First-principles data

Q: What does DFT-PBEsol give for Al3AsP2 in P3m1?
A: The volume per atom is 21 Å3/atom.

Task: estimate the PBE+U result for CoSmSrO4 in Cmcm.
Answer: volume per atom 12 Å3/atom